At the r2SCAN level, Si on Al's site next to a vacancy of Al in wurtzite AlN in P63mc (net spin 2 μB at charge 0 and 1 μB at charge -1) shows a mass-weighted displacement ΔQ between the charge states (0/-1) of 0.97 amu^½ Å and a largest displacement of an atom between the charge states (0/-1) of 0.09 Å.
According to ωB97M-V/C-PCM//B3LYP-D4, the hydrolytic splitting of the Ge–Ge bond of the Ge model cluster Ge(GeH3)2(OH)-GeH3 in water with the help of H3PO4 (microsolvated by 3 additional H2O, c(etchant) = 1 mol/L, direct path without an adduct) (remark: this method missed its lab check) has a Gibbs energy of the reactant complex relative to the separated reactants (25 °C) of 38.6 kJ/mol, a Gibbs energy of the first transition state relative to the separated reactants (Ge-O forms, Ge-Ge breaks and 2 H transfers, 25 °C) of 151.6 kJ/mol, a Gibbs energy of the intermediate relative to the separated reactants (with the bond broken and a new group on the center, 25 °C) of 163.1 kJ/mol and a Gibbs energy of the product complex relative to the separated reactants (25 °C) of 33.4 kJ/mol.
According to r2SCAN+rVV10, the etch step (*N)2(*NH)SiH + HF(g) + NH3(g) → (*N)(*NH)SiHF + *NH + NH3(g) (HF breaking the Si-N back bond (to *N), with NH3 as the proton's relay) on β-Si3N4(0001) with 6.0 Si-H and 6.0 NH per 100 Å² (1.50 nm² surface cell) (remark: not checked against measurements; a better way to the gas may need less) has a desorption energy of the gaseous product of 0.33 eV.
At the RPBE on rescaled r2SCAN geometries level, a self-supporting film (orientation (0001), thickness 1.48 nm) of vanadium silicide VSi2 in P6_222, hexagonal (thickness of 7 atomic planes) (remark: this method missed its lab check on elements' work functions) shows a work function of 3.98 eV.
At the r2SCAN molecular dynamics level, the recoil ejection of SiH from the surface of 4H-SiC(0001):H, one H per outermost Si atom (one run with SiH recoiling as a unit at an initial 13.21 eV along the outward normal, bound to the surface by 3 Si–C bonds, its Si starting 1.49 Å below the uppermost atom, 0.98 nm² supercell at 0 K) shows a largest displacement in the slab (as the SiH comes clear) of 0.33 Å.
At the ωB97X-D3(BJ) level, the reactant complex of the gas-phase protolysis W(NH2)Br4 + NH3 → W(NH2)2Br3 + HBr (doublet) shows an entropy at 298 K and 1 bar relative to the separated reactants of -146.9 J/(mol K), a total Hirshfeld charge on the first reactant's atoms of -0.24 e and a net spin population on the first reactant's atoms of 0.98.
At the r2SCAN on r2SCAN+rVV10 geometries level, a surface Mo atom (bonded to 10 Mo, and to I of the adsorbate; level with the adsorbate-free surface's top heavy atom; one of 6 alike) beside intact adsorbed TiI4 on pristine Mo(110) (at a coverage of 0.89/nm²) (remark: partly dissociated, with a bond stretched by over 18%; at best metastable, as a reacted form is lower) shows a Bader charge of Mo (ground state) of 0.04 e, a Bader charge of Mo (with the core hole, counting its charge) of -0.39 e and a range of the initial-state Mo 3d5/2 shifts over the like atoms (highest less lowest) of 0.08 eV.
At the PBEsol (partly with r2SCAN force constants) + T-matrix and Boltzmann transport level, Zr on In's site in ZnInGaO4 in R3m (ordered model, charge +1, no free-carrier scattering, 1e20 defects/cm³) (remark: the same calculation in r2SCAN missed its lab check on dopants that give free carriers; the defect's scattering is probably a little low; the change in the bonds probably reaches beyond the atoms calculated; the real, disordered material conducts heat much less well) shows a mean phonon-defect scattering rate from the force-constant change alone (0.5 THz) of 0.0031 ns⁻¹, a mean phonon-defect scattering rate from the force-constant change alone (1 THz) of 0.049 ns⁻¹, a mean phonon-defect scattering rate from the force-constant change alone (1.5 THz) of 0.29 ns⁻¹, a mean phonon-defect scattering rate from the force-constant change alone (2 THz) of 1.6 ns⁻¹ and a mean phonon-defect scattering rate from the force-constant change alone (3 THz) of 17 ns⁻¹.
At the r2SCAN+rVV10 on rescaled rev-vdW-DF2 geometries level, subsurface interstitial Si under the W(100) surface (1.2 Si atoms/nm², most stable site 2.15 to 4.3 Å deep) (remark: the same calculation in rev-vdW-DF2 missed its lab check on pure metals; metastable, as a structure with a displaced host atom lies over 1 eV lower) shows an absorption energy (Si taken from solid Si, negative if exothermic) of 7.40 eV and an energy relative to Si on the surface of 9.74 eV.
According to HSE06 on r2SCAN geometries, Zn2SnO4 (P4122) doped with 1.5×10^21 cm^-3 Ta on Zn sites (6.25% substitution) (neutral dopant in a periodic supercell, site coordinated by 6 O, undoped r2SCAN lattice parameters, site symmetry 1, without SOC) (remark: not checked against measurements) has a theoretical mean energy of the majority-spin Ta d level in the gap (above the valence band edge) of 3.66 eV, a theoretical bottom of the majority-spin Ta d level in the gap (above the valence band edge) of 3.65 eV, a theoretical top of the majority-spin Ta d level in the gap (above the valence band edge) of 3.67 eV, a filling of the majority-spin Ta d level in the gap of 100 % and a share on Ta of the majority-spin Ta d level in the gap of 74 %.
According to PBE0-D3(BJ)/SMD//B3LYP-D4, Si–H bond cleavage in SiH2(OH)-H by OH⁻ in aqueous solution (3 additional explicit water molecules, 1 M etchant, associative mechanism) (remark: this method missed its lab check; the change with temperature is unreliable) has a log10 of the Eyring rate per bond in s⁻¹ (80 °C, 1 mol/L of etchant) of 4.4.
According to HSE06, a pair made of F substituting for O and Zr substituting for Al in corundum (Al2O3) (charge -1, spin 1/2, about C1 symmetry, nucleus: F with 1 Al at 1.73 Å and 1 Zr at 2.11 Å, part of the defect, 2.11 Å from the atom with the most spin) (remark: in a test radical the isotropic part was over 25% off the all-electron value) has an isotropic ¹⁹F hyperfine coupling a of 51.8 MHz and an axial ¹⁹F hyperfine coupling b (A∥ = a + 2b) of 59.2 MHz.